According to DFT-r2SCAN, Ca2SiSe4 (Cmmm) has an average electron effective mass of 0.23 m0. At the DFT-PBEsol level, BeMg4S5 (R3m) (remark: doubtful) shows an average electron effective mass of 0.26 m0. According to r2SCAN+D3(BJ), CsZnP (P-6m2) (-1.6% uniaxial deformation along [1-100]) (remark: doubtful) has an average electron effective mass of 0.36 m0. At the DFT-r2SCAN level, cubic perovskite AgTaO3 shows an average electron effective mass of 0.36 m0. According to AK13, CaIn2GeO6 (R-3) has an average electron effective mass of 0.47 m0. According to DFT-HSE06, Cs2SrCdSb2 (P-4m2) has an average electron effective mass of 0.15 m0. According to r2SCAN+rVV10, ordered AlP0.2Sb0.8 (R3m) (+1% equibiaxial strain in (0001)) has an average electron effective mass of 0.18 m0. According to DFT (LDA), TiPdPb (F-43m) has an average electron effective mass of 0.85 m0. According to DFT-PBEsol, Sc2InB2N5 (P-1) (remark: doubtful) has an average electron effective mass of 0.60 m0. According to DFT-PBEsol, NaLiWO4 (I-4) has an average electron effective mass of 0.86 m0. At the DFT (LDA) level, Sn2ZnO2Cl2 (C2/m) shows an average electron effective mass of 0.44 m0. At the DFT-r2SCAN level, PbB2S4 (I422) (remark: doubtful) shows an average electron effective mass of 1.18 m0. According to rVV10, C8H14O4 (P1) (at 1.5 GPa) (remark: doubtful) has an average electron effective mass of 6.05 m0. At the HSEsol level, Si2HCl5 (P21/c) (at 1.5 GPa) (remark: doubtful) shows an average electron effective mass of 1.89 m0. According to rVV10, C14H8S6 (P21/c) (at 4 GPa) has an average electron effective mass of 1.55 m0. According to DFT-r2SCAN, Cs2PbCl2At2 (I4/mmm) has an average electron effective mass of 0.34 m0. According to r2SCAN+rVV10, C4H8N10O8 (P-1) (+1.6% biaxial strain in the (010) plane, other dimensions held) (remark: doubtful) has an average electron effective mass of 4.70 m0. At the BLYP+D3(BJ) level, Al3Ga3S6TeSe2 (Cm) (+3% equibiaxial strain in (001)) (remark: doubtful) shows an average electron effective mass of 0.29 m0. According to SOGGA, SrGeCl6 (R-3m) (remark: doubtful: it relaxed to a cell whose proportions differ from the given one's by over 8%) has an average electron effective mass of 0.44 m0. At the rVV10 level, C3H3IN2O3 (P21/m) (remark: doubtful) shows an average electron effective mass of 6.09 m0. At the PBEsol+D3(BJ) level, SiSe2 (P-3m1) (+2.25% biaxial strain in the (0001) plane) shows an average electron effective mass of 0.33 m0. At the r2SCAN+D3(BJ) level, TiSn2S4Se2 (Cm) shows an average electron effective mass of 0.77 m0. At the DFT-PBEsol level, Y2LaScS6 (C2/m) shows an average electron effective mass of 0.50 m0. According to DFT-PBEsol, KSnAs (P63mc) (+2% equibiaxial strain in (10-10)) has an average electron effective mass of 0.10 m0. According to r2SCAN+D3(BJ), C6H10Br2HgN2S4 (P-1) (at 6 GPa) (remark: doubtful) has an average electron effective mass of 1.94 m0. According to N12, Cs2Mg2KTlTe4 (Cm) (under +4.5% shear between [100] and [010]) has an average electron effective mass of 0.39 m0. According to DFT (LDA), ordered AlSe0.5S0.5 (P-6m2) has an average electron effective mass of 0.48 m0. According to mBJ, BiTeF (P3m1) has an average electron effective mass of 0.20 m0. According to AM05, Sc2GeO5 (C2/c) (-1% uniaxial deformation along [010]) has an average electron effective mass of 1.12 m0. According to GLLB-SC, RbPbRhF6 (F-43m) (at 2 GPa) (remark: doubtful: the differences between the cells may be largely numerical noise or rounding) has an average electron effective mass of 1.63 m0. At the LAK level, Au2MoO4 (Fd-3m) shows an average electron effective mass of 1.41 m0. According to DFT-r2SCAN, Sn2HfO4 (P42/mbc) has an average electron effective mass of 0.47 m0.